First-principles data

r²SCAN+rVV10 run on β-phase Si3N4(0001) with 6.0 NH2 and 6.0 NH per square nanometre and SF6 adsorbed on it, molecular adsorption, coverage 0.67 nm⁻² finished: adsorbate net charge from Bader analysis = -0.03 e, shift in the local vacuum level above the surface upon adsorption = 0.08 eV
r²SCAN+rVV10 run on adsorbed HfCl4 on an isolated S-deficient MoS2 monolayer, one out of every 16 upper-face S atoms being absent, molecular adsorption, coverage 0.72 nm⁻² finished: adsorbate net charge from Bader analysis = -0.01 e, shift in the local vacuum level above the surface upon adsorption = 0.08 eV
rev-vdW-DF2 run on adsorbed CHCHCHCHCO on Rh(111) finished: q_ads (Bader) = -0.59 e, work function shift on adsorption at 1 adsorbate per 1.01 nm² = -0.61 eV, harmonic ν_max of the adsorbate = 3063 1/cm
r²SCAN+rVV10 run on CO2(ads) on surface-fluorinated monoclinic-phase HfO2(-111) with 18.3 F per 100 Å², molecular adsorption, coverage 0.76 nm⁻² (remark: the surface is metastable, as it has a lower form) finished: adsorbate net charge from Bader analysis = 0.03 e, shift in the local vacuum level above the surface upon adsorption = -0.25 eV
rev-vdW-DF2 run on Ti(N(CH3)2)2Cl adsorbed on Si-terminated C54-TiSi2(111) (remark: some starts fell apart, so it may be short-lived) finished: q_ads (Bader) = -0.55 e, work function shift on adsorption at 1 adsorbate per 1.36 nm² = -0.57 eV, harmonic ν_max of the adsorbate = 3027 1/cm
rev-vdW-DF2 run on NO adsorbed on Si-terminated CoSi2(111) precovered with 2.7 Co per nm², 1.12 nm² cell (remark: the program warned about an electronic state) finished: q_ads (Bader) = -0.28 e, work function shift upon adsorption = 0.07 eV, harmonic ν_max of the adsorbate = 1815 1/cm
r²SCAN+rVV10 run on O3 on fluorinated α-Al2O3(0001) with 15.3 bridging F/nm², molecular adsorption, coverage 0.73 nm⁻² finished: adsorbate net charge from Bader analysis = 0.00 e, shift in the local vacuum level above the surface upon adsorption = 0.01 eV
r²SCAN+rVV10 run on Ti(OMe)4 adsorbed on bare Mo(110), molecular adsorption, coverage 0.89 nm⁻² finished: adsorbate net charge from Bader analysis = -0.96 e, Δφ upon adsorption = -1.46 eV
r²SCAN+rVV10 run on butanal adsorbed on bare W(110), molecular adsorption, coverage 0.88 nm⁻² finished: adsorbate net charge from Bader analysis = -1.06 e, Δφ upon adsorption = -0.73 eV
r²SCAN+rVV10 run on acetylacetone (enol) adsorbed on a free monolayer of WS2, coverage 0.72 per nm², intact finished: adsorbate net charge from Bader analysis = -0.01 e, shift in the local vacuum level above the surface upon adsorption = -0.22 eV
rev-vdW-DF2 run on TiHNCl on N/Ti-terminated TiN(100) finished: q_ads (Bader) = -0.76 e, work function shift on adsorption at 1 adsorbate per 1.07 nm² = 0.77 eV, harmonic ν_max of the adsorbate = 1311 1/cm
rev-vdW-DF2 run on CH2CHC on Co/Si-terminated CoSi(100) finished: q_ads (Bader) = -1.57 e, work function shift on adsorption at 1 adsorbate per 1.17 nm² = -0.25 eV, harmonic ν_max of the adsorbate = 3118 1/cm
r²SCAN+rVV10 run on CoCp2 adsorbed on Si(100)-(2×1), with one OH and one H on each dimer, and every OH on the same side of the row, molecular adsorption, coverage 0.85 nm⁻² (remark: the gap nearly closes, so it's sensitive to the cell and method) finished: adsorbate net charge from Bader analysis = 0.07 e, shift in the local vacuum level above the surface upon adsorption = -0.39 eV, absolute value of the Hirshfeld magnetic moment on the adsorbate = 0.92 μB
r²SCAN+rVV10 run on GaMe3 adsorbed on Ru(0001), with a full layer of H in fcc hollows, coverage 0.99 per nm², intact finished: adsorbate net charge from Bader analysis = -0.02 e, Δφ upon adsorption = -0.05 eV
r²SCAN+rVV10 run on hydroxylated monoclinic ZrO2(-111) (4.5 bridging OH per nm²) with adsorbed SO2, molecular adsorption, coverage 0.75 nm⁻² (remark: a bond of the surface opens) finished: adsorbate net charge from Bader analysis = -0.17 e, shift in the local vacuum level above the surface upon adsorption = 0.08 eV
rev-vdW-DF2 run on Ta(CH3C(CH2)(CH3)N) adsorbed on Si-terminated TaSi2(10-12) finished: q_ads (Bader) = -0.37 e, work function shift on adsorption at 1 adsorbate per 1.53 nm² = -0.50 eV, harmonic ν_max of the adsorbate = 3013 1/cm
rev-vdW-DF2 run on CH3CH2CH2CH2 adsorbate on the silicon-terminated (112) face of tetragonal-phase WSi2 finished: q_ads (Bader) = -0.63 e, work function shift on adsorption at 1 adsorbate per 1.24 nm² = -0.24 eV, harmonic ν_max of the adsorbate = 3000 1/cm
rev-vdW-DF2 run on CH2OH on N-terminated ε-TaN(10-11) finished: q_ads (Bader) = -0.46 e, work function shift on adsorption at 1 adsorbate per 1.12 nm² = -0.32 eV, harmonic ν_max of the adsorbate = 3438 1/cm
r²SCAN+rVV10 run on SiMe3(NMe2) adsorbed on amorphous SiO2 with 2.1 OSiMe3 and 2.1 OH per nm², molecular adsorption, coverage 0.69 nm⁻² (remark: one small patch, and a learned potential made the glass; the surface is metastable, as it has a lower form) finished: adsorbate net charge from Bader analysis = 0.07 e, shift in the local vacuum level above the surface upon adsorption = -0.44 eV
rev-vdW-DF2 run on Mo(HN(CH3)2)(N(CH3)2)2(NH2) adsorbed on Mo/N-terminated β-Mo2N(001) finished: q_ads (Bader) = -0.50 e, work function shift on adsorption at 1 adsorbate per 1.62 nm² = -1.24 eV, harmonic ν_max of the adsorbate = 3431 1/cm
r²SCAN+rVV10 run on AlMe2Cl adsorbed on bare diamond(100), with symmetric dimers (2×1), molecular adsorption, coverage 0.99 nm⁻² (remark: partly dissociated, with a bond stretched by over 18%; at best metastable, as a reacted form is lower in r2SCAN+rVV10) finished: adsorbate net charge from Bader analysis = 0.47 e, shift in the local vacuum level above the surface upon adsorption = -0.19 eV, absolute value of the Hirshfeld magnetic moment on the adsorbate = 0.01 μB
rev-vdW-DF2 run on CHNH adsorbed on Ni-terminated δ-Ni2Si(100) (axes b < a < c) finished: q_ads (Bader) = -0.33 e, work function shift on adsorption at 1 adsorbate per 1.05 nm² = -0.49 eV, harmonic ν_max of the adsorbate = 3319 1/cm
r²SCAN+rVV10 run on Co(CO)3(NO) adsorbed on the hydrogen-terminated Si0.5Ge0.5(100) surface with a (2×1) dimer reconstruction and a single H on each dimer atom, molecular adsorption, coverage 0.82 nm⁻² (remark: one random arrangement of the alloy) finished: adsorbate net charge from Bader analysis = -0.04 e, shift in the local vacuum level above the surface upon adsorption = -0.12 eV
rev-vdW-DF2 run on star-C4 adsorbed on Al-terminated RuAl(100), star-C4: three bare carbon atoms around a fourth (remark: some starts fell apart, so it may be short-lived) finished: q_ads (Bader) = -4.33 e, work function shift on adsorption at 1 adsorbate per 1.07 nm² = 0.49 eV, harmonic ν_max of the adsorbate = 1115 1/cm
rev-vdW-DF2 run on CCN adsorbed on Al/Co-terminated CoAl(110) finished: q_ads (Bader) = -1.02 e, work function shift on adsorption at 1 adsorbate per 0.91 nm² = 0.98 eV, harmonic ν_max of the adsorbate = 2121 1/cm
r²SCAN+rVV10 run on adsorbed ZrCl4 on a bare β-Ga2O3 (010) surface, molecular adsorption, coverage 0.73 nm⁻² (remark: the surface is metastable, as it has a lower form; at best metastable, as a reacted form is lower in r2SCAN+rVV10; a bond of the surface opens) finished: adsorbate net charge from Bader analysis = 0.10 e, shift in the local vacuum level above the surface upon adsorption = 0.40 eV
rev-vdW-DF2 run on CH3CH2CH2CH2 on Al/Ir-terminated IrAl(110) finished: q_ads (Bader) = -0.15 e, work function shift on adsorption at 1 adsorbate per 1.02 nm² = -0.56 eV, harmonic ν_max of the adsorbate = 3007 1/cm
r²SCAN+rVV10 run on tricarbonyl(2,3-dimethylbutadiene)ruthenium adsorbed on bare RuO2(110), molecular adsorption, coverage 0.85 nm⁻² (remark: the slab's magnetism is unchecked; the slab's magnetism is probably much exaggerated) finished: adsorbate net charge from Bader analysis = 1.27 e, Δφ upon adsorption = -1.57 eV, absolute value of the Hirshfeld magnetic moment on the adsorbate = 0.05 μB
r²SCAN+rVV10 run on TiCl4 adsorbate on bixbyite In2O3(111) bearing 3.4 bridging F per nm² from fluorination, molecular adsorption, coverage 0.56 nm⁻² (remark: a bond of the surface opens) finished: adsorbate net charge from Bader analysis = -0.09 e, shift in the local vacuum level above the surface upon adsorption = 0.68 eV
r²SCAN+rVV10 run on hexafluoroacetylacetone (enol) adsorbed on bare Cu2O(111), molecular adsorption, coverage 0.81 nm⁻² (remark: at best metastable, as a reacted form is lower in r2SCAN+rVV10) finished: adsorbate net charge from Bader analysis = -0.16 e, shift in the local vacuum level above the surface upon adsorption = 0.55 eV
r²SCAN+rVV10 run on 1,2,4-triazole adsorbed on Co(0001), with a full layer of H in fcc hollows, molecular adsorption, coverage 1.19 nm⁻² finished: adsorbate net charge from Bader analysis = 0.00 e, Δφ upon adsorption = -0.07 eV, absolute value of the Hirshfeld magnetic moment on the adsorbate = 0.00 μB
rev-vdW-DF2 run on SiC on Al/Sc-terminated Al3Sc(111) finished: q_ads (Bader) = -2.23 e, work function shift on adsorption at 1 adsorbate per 1.16 nm² = 0.15 eV, harmonic ν_max of the adsorbate = 732 1/cm